Tl2SiS3 (P-1): calculated and measured properties

Band gap. Calculations give 2.24 eV with r2SCAN+rVV10, 2.26 eV with PBE, 2.86 eV with DD-RSH-CAM, 1.89 eV with optB86b-vdW, 3.00 eV with G0W0 with spin-orbit coupling, 2.43 eV with r2SCAN, 1.89 eV with rev-vdW-DF2 and 2.64 eV with HSE06. Measurements give 2.6 eV.

Density. Calculations give 5.42 g/cm³ with r2SCAN, 5.65 g/cm³ with optB86b-vdW, 5.6 g/cm³ with rev-vdW-DF2, 5.71 g/cm³ with r2SCAN+rVV10 and 5.05 g/cm³ with PBE. Experiment gives 5.62 g/cm³ (triclinic, experimental density) and 5.57 g/cm³ (triclinic, calculated from lattice parameters, X-ray).